- reaction Ir(chd)* + O* → Ir(cyclo[CH2CHCHCHCHCH])* + OH* on Ir(211), chd: 1,3-cyclohexadiene: r2SCAN+rVV10//rev-vdW-DF2 (remark: this method puts whole depositions too far uphill) reaction energy (each species adsorbed separately) -0.38 eV
- clean molybdenum (110) surface, reaction C3H7Si* → C3H7* + Si* at a full inhibitor layer of trichloro(propyl)silane (bound by Si(nPr)Cl3 → SiC3H7* + 3 Cl*; 2.0 per nm²), 1.54 nm² surface unit cell: r2SCAN+rVV10 (remark: this method missed its lab check on layers' densities and losses; other bonds change too; the products may lie far above their lowest places) reaction energy (to the adsorbed products) 1.54 eV
- reaction Ru(Me-amd)2(CO)2* + H* → Ru(Me-amd)(CO)2* + HMe-amd* on Ru(0001), HMe-amd: N,N'-dimethylacetamidine, Me-amd: N,N'-dimethylacetamidinate: r2SCAN+rVV10//rev-vdW-DF2 (remark: this method puts whole depositions too far uphill) reaction energy (each species adsorbed separately) -1.43 eV
- reaction SiClI* → SiI* + Cl* on Ru/Si-terminated CsCl-type RuSi(110): optB88-vdW//rev-vdW-DF2 (remark: not checked against measurements) reaction energy (each species adsorbed separately) 0.46 eV
- splitting of Ta(CH₃)Cl₂* into TaCl₂* and CH₃* on the Al₃Ta(110) surface with aluminum as the outermost layer: optB88-vdW//rev-vdW-DF2 (remark: this method puts whole depositions too far uphill) reaction energy (each species adsorbed separately) 0.12 eV
- the reaction RhCp(CO)2* + O* → Rh(CO)2* + cyclo[CH(O)CHCHCHCH]* on Rh(111): optB88-vdW//rev-vdW-DF2 (remark: this method puts whole depositions too far uphill) reaction energy (each species adsorbed separately) 0.29 eV
- amorphous SiO2 with 4.1 OH per nm², reaction O-H* + RuO4 → O-RuO3(OH)* at a full inhibitor layer of octylphosphonic acid (bound by OctPO3H2 + OH* → PC8H18O3* + H2O; 4.1 per nm²), less one molecule per cell,, 1.45 nm² cell: rev-vdW-DF2//r2SCAN+rVV10 (remark: not checked against measurements; one patch of a glass that a learned potential made; the reference layer relaxed to a lower form; the slab has a lower form) reaction energy (from the separated reactants to the adsorbed products) 0.85 eV
- PF₃* dissociation to PF₂* + F* on Si-terminated IrSi(011) (cell axes ordered b < a < c): optB88-vdW//rev-vdW-DF2 (remark: not checked against measurements) reaction energy (each species adsorbed separately) -1.17 eV
- SiF₃I* ⟶ SiF₂I* + F* at the Si-terminated (011) facet of RhSi (MnP structure type, lattice constants b < a < c): r2SCAN+rVV10//rev-vdW-DF2 (remark: not checked against measurements) reaction energy (each species adsorbed separately) -1.36 eV
- N(CH₃)₂ transfer from adsorbed Al(N(CH₃)₂)3 to the Al/Co-terminated CoAl(110) surface to leave adsorbed Al(N(CH₃)₂)2: r2SCAN+rVV10//rev-vdW-DF2 (remark: this method puts whole depositions too far uphill; the slab's lower magnetic state isn't used) reaction energy (each species adsorbed separately) -0.20 eV
- splitting of CH₂NH₂* into CH₂* + NH₂* on the mixed aluminum/iridium-terminated IrAl(110) surface: RPBE//rev-vdW-DF2 (remark: not checked against measurements) reaction energy (each species adsorbed separately) 0.22 eV
- *RhH(PF₃)₂ + *H → *Rh(PF₃)₂ + *H₂ on the mixed Al/Rh-terminated RhAl(110) surface: rev-vdW-DF2 (remark: this method puts whole depositions too far uphill) reaction energy (each species adsorbed separately) 0.23 eV